H3PO4-induced splitting of the Si–N bond in a water-solvated silicon nitride cluster (Si(NH2)2(OH)-NHSiH3), no further explicit waters, etchant at 1 mol/L, associative path by ωB97M-V/SMD//B3LYP-D4 (remark: this method missed its lab check) -> relative electronic energy of TS4 (Si–N bond breaking, separated reactants set to zero) -95.3 kJ mol⁻¹, relative electronic energy of the product complex (separated reactants set to zero) -142.1 kJ mol⁻¹
the reaction H2* → 2 H* on Ru(0001) precovered with 11.8 F per nm², 1.02 nm² cell by rev-vdW-DF2 -> d(H–H) at the saddle point for the bond being cleaved 1.89 angstrom, imaginary frequency of the transition state (magnitude, rigid slab) 46 cm^-1, transition-state net Bader charge of the adsorbate -0.10 e, ΔE_ZPE‡ for the forward reaction 0.01 eV